Simulation summary

| Formula | Symmetry | Method | Bulk modulus [GPa] |
|---|---|---|---|
| Hf$_{3}$N | R$\bar{3}$c | r2SCAN meta-GGA | 160 |
| La$_{4}$RuZn | F$\bar{4}$3m | r2SCAN meta-GGA | 48 |
| ScRhIrSi₂ | I4̄m2 | r2SCAN meta-GGA | 188 |
| Ag2TeSe2 | C2/m | r2SCAN+rVV10 | 62 |
| Co2Pt | Cmcm | r2SCAN meta-GGA | 231 |
| MoNiPt$_{6}$ | C2/m | r2SCAN meta-GGA | 260 |
| CaMgSc4O8 | R3m | r2SCAN meta-GGA | 148 |
| LuCoSi | Pnma | r2SCAN meta-GGA | 121 |
| C8H6Br2CuN2 | C2/m | r2SCAN+rVV10 | 22 |
| Ca$_{2}$ZrTiSi$_{2}$O$_{10}$ | P$\bar{1}$ | r2SCAN meta-GGA | 126 |
| La$_{2}$Pd$_{4}$P$_{3}$ | I$\bar{4}$m2 | r2SCAN meta-GGA | 127 |
| La$_{2}$Ir$_{3}$Al | R$\bar{3}$m | r2SCAN meta-GGA | 148 |
| Zr$_{6}$MnFe$_{5}$ | Immm | r2SCAN meta-GGA | 101 |
| CoPdGa$_{2}$ | P4/mmm | r2SCAN meta-GGA | 168 |
| Ca$_{2}$Ir$_{4}$PtB$_{4}$ | Fmmm | r2SCAN meta-GGA | 196 |
| CaZn$_{10}$In | Pmmm | r2SCAN meta-GGA | 69 |